RuIr₃ in I4/mmm, Fe_Ir center (site 2 of 2), 1 in 24; rVV10; density of states within about 0.4 eV of the Fermi energy 0.925 states/eV per atom; spin polarization P close to the Fermi level -0.32 %; largest local magnetic moment (spin contribution) 2.189 Bohr magnetons
ZrNiGe half-Heusler; MS-PBEl; cell volume per atom 17 Å³ per atom
NbW₃Se₅Te₃ in P3m1, Br_Se center (site 3 of 5), 1 in 15; BEEF-vdW; density of states within about 0.4 eV of the Fermi energy 0.433 states/eV per atom
Sr₄Zn in Pm3̄m, Al_Zn center, 1 in 8; DFT (r2SCAN); lattice parameter a 6.324 Å; mean dopant–neighbour distance over the 6 closest atoms 3.190 Å; change in cell volume per atom 0.858 %